Computed values

In$_2$Pt$_5$Rh (Pbam) by DFT (r2SCAN) -> electronic DOS at the Fermi energy 0.83 per eV per atom
BeCdSe$_2$ (Cm) by DFT (r2SCAN) -> d$_{NN}$(Be–Se) 2.22 Å, d$_{NN}$(Cd–Se) 2.62 Å
Ru$_2$Lu$_3$Ge$_3$ (Cmcm) by DFT (r2SCAN) -> partial DOS of Lu 5d states at E$_F$ per eV and Lu atom 0.33, partial DOS of Lu 4f states at E$_F$ per eV and Lu atom 0.002, partial DOS of Ru 4d states at E$_F$ per eV and Ru atom 0.45, partial DOS of Ge 4s states at E$_F$ per eV and Ge atom 0.016, partial DOS of Ge 4p states at E$_F$ per eV and Ge atom 0.16
Cs2CaZnAs2 (Ibam) by r2SCAN + spin-orbit coupling -> r²SCAN energy gap with spin-orbit interaction 1.25 eV